crystal	space group	case	measured	method	remark	result
Ag2CuSn	Pmn21	at 4 GPa	-	DFT (PBE)	-	density of states N(E) averaged over approximately E$_F$ ± 0.2 eV 0.257 states/eV per atom
GaC$_6$	#191	-	-	DFT (PBE)	-	density of states N(E) averaged over approximately E$_F$ ± 0.2 eV 0.273 states/eV per atom
MnFe$_2$Pt	#25	-	-	revTPSS	-	density of states N(E) averaged over approximately E$_F$ ± 0.2 eV 0.742 states/eV per atom; DOS spin polarization near E$_F$ -34.18 %; max. atomic spin moment m$_s$ 3.424 Bohr magnetons
B2 NiAl	-	-1% uniaxial strain along [110]	-	DFT (PBE)	-	density of states N(E) averaged over approximately E$_F$ ± 0.2 eV 0.424 states/eV per atom; Fermi velocity averaged over the Fermi surface 6.901 10⁵ m/s; strain energy per atom 0.950 meV per atom; σ (uniaxial, tension positive) -2.266 GPa
NbTe$_2$	#160	on the lattice of MoTe2	-	RPBE	-	density of states N(E) averaged over approximately E$_F$ ± 0.2 eV 1.082 states/eV per atom; Fermi velocity averaged over the Fermi surface 2.056 10⁵ m/s
BiRuFe2O6	R3	+1% biaxial strain in the (0001) plane	-	AM05	-	density of states N(E) averaged over approximately E$_F$ ± 0.2 eV 0.524 states/eV per atom; DOS spin polarization near E$_F$ -82.12 %; max. atomic spin moment m$_s$ 3.368 Bohr magnetons
ordered Ge$_{2.5}$Si$_{1.5}$C	#8	-	-	DFT (r2SCAN)	-	density of states N(E) averaged over approximately E$_F$ ± 0.2 eV 0.059 states/eV per atom
MoReSe$_4$	#187	at 3 GPa	-	LDA (VWN)	-	density of states N(E) averaged over approximately E$_F$ ± 0.2 eV 0.493 states/eV per atom
zinc-blende Sn$_{0.5}$Ge$_{0.5}$	-	-	-	optB86b-vdW	doubtful	density of states N(E) averaged over approximately E$_F$ ± 0.2 eV 0.054 states/eV per atom
B2 CoFe	-	-	ordered moment = 2.9 μB (for Fe)	revPBE	-	density of states N(E) averaged over approximately E$_F$ ± 0.2 eV 0.657 states/eV per atom; Fermi velocity averaged over the Fermi surface 3.705 10⁵ m/s; DOS spin polarization near E$_F$ -53.89 %; max. atomic spin moment m$_s$ 2.846 Bohr magnetons
ordered Ge$_{0.75}$Sn$_{0.25}$	#115	+2% biaxial strain in the (100) plane, other dimensions held	-	DFT-LDA	-	density of states N(E) averaged over approximately E$_F$ ± 0.2 eV 0.071 states/eV per atom; strain energy per atom 8.817 meV per atom; average in-plane stress (σ$_{xx}$ + σ$_{yy}$)/2 (tensile > 0) 2.738 GPa
Pd$_4$Pt$_2$Si$_3$	#38	-	-	DFT (PBE)	-	density of states N(E) averaged over approximately E$_F$ ± 0.2 eV 0.191 states/eV per atom
CoCu$_3$	#166	-1.5% biaxial strain in the (11-20) plane	-	vdW-DF2	-	density of states N(E) averaged over approximately E$_F$ ± 0.2 eV 0.631 states/eV per atom; Fermi velocity averaged over the Fermi surface 4.554 10⁵ m/s; DOS spin polarization near E$_F$ -51.18 %; max. atomic spin moment m$_s$ 1.686 Bohr magnetons; strain energy per atom 3.584 meV per atom; average in-plane stress (σ$_{xx}$ + σ$_{yy}$)/2 (tensile > 0) -3.185 GPa
Fe	#229	started as bcc	ordered moment = 2.18 μB (for Fe, net of 3d and 4s parts, neutron diffraction)	WC	-	density of states N(E) averaged over approximately E$_F$ ± 0.2 eV 0.939 states/eV per atom; Fermi velocity averaged over the Fermi surface 4.387 10⁵ m/s; DOS spin polarization near E$_F$ 37.16 %; max. atomic spin moment m$_s$ 2.016 Bohr magnetons
α-ThSi2-type SrSi$_2$	-	+0.75% biaxial strain in the (001) plane	-	DFT (PBE)	-	density of states N(E) averaged over approximately E$_F$ ± 0.2 eV 0.301 states/eV per atom; strain energy per atom 0.776 meV per atom; average in-plane stress (σ$_{xx}$ + σ$_{yy}$)/2 (tensile > 0) 0.749 GPa
Li$_4$CaMgSn$_2$	#166	-	-	DFT (PBE)	-	density of states N(E) averaged over approximately E$_F$ ± 0.2 eV 0.144 states/eV per atom
Ru2Co2PdNi3	Pmm2	-	-	DFT (r2SCAN)	-	density of states N(E) averaged over approximately E$_F$ ± 0.2 eV 0.836 states/eV per atom; DOS spin polarization near E$_F$ -31.82 %; max. atomic spin moment m$_s$ 2.036 Bohr magnetons
Hf4CN2	I4/mmm	-	-	DFT (r2SCAN)	-	density of states N(E) averaged over approximately E$_F$ ± 0.2 eV 0.432 states/eV per atom
Pb$_2$TiRuO$_6$	#25	-	-	DFT (PBE)	-	density of states N(E) averaged over approximately E$_F$ ± 0.2 eV 0.362 states/eV per atom; DOS spin polarization near E$_F$ 21.43 %; max. atomic spin moment m$_s$ 0.523 Bohr magnetons
Fe$_4$P	#221	-	-	DFT (PBE)	-	density of states N(E) averaged over approximately E$_F$ ± 0.2 eV 1.009 states/eV per atom; DOS spin polarization near E$_F$ -67.78 %; max. atomic spin moment m$_s$ 3.218 Bohr magnetons
MnCoPd$_2$	#47	+0.5% uniaxial strain along [001]	-	WC	-	density of states N(E) averaged over approximately E$_F$ ± 0.2 eV 0.853 states/eV per atom; Fermi velocity averaged over the Fermi surface 3.013 10⁵ m/s; DOS spin polarization near E$_F$ -62.75 %; max. atomic spin moment m$_s$ 3.753 Bohr magnetons
ordered TiSi$_{0.5}$Ge$_{0.5}$	#47	+2% biaxial strain in the (001) plane	-	PBE+SOC	-	density of states N(E) averaged over approximately E$_F$ ± 0.2 eV 0.591 states/eV per atom
LiTi$_3$S$_6$	#164	on the lattice of LiMo3S6	-	DFT-LDA	-	density of states N(E) averaged over approximately E$_F$ ± 0.2 eV 0.325 states/eV per atom
IrAl$_3$	#166	-2.4% uniaxial strain along [1-100]	-	DFT (PBEsol)	-	density of states N(E) averaged over approximately E$_F$ ± 0.2 eV 0.384 states/eV per atom; strain energy per atom 5.303 meV per atom; σ (uniaxial, tension positive) -4.678 GPa